compound, case, functional, remark, binding energy E_b of the hafnium 4f7/2 level with respect to the vacuum level of the surface without adsorbates (calibrated to one measured line) [eV]
"monoclinic HfO2(001) after amination, with bridge-bonded NH2 at 3.8 nm⁻² and bridge-bonded OH at 3.8 nm⁻²", "surface Hf atom (bonded to 6 O; 1.7 Å below the adsorbate-free surface's top heavy atom) beside intact adsorbed O3, coverage 0.95 per nm²", HSE06 ΔSCF on r²SCAN+rVV10 geometries, "its lab check passed, but had no case like this; the surface is metastable, as it has a lower form; its calibration, in a metal, may not carry over; at best metastable, as a reacted form is lower; a bond of the surface opens; less sure for a transition metal in a compound", 20.84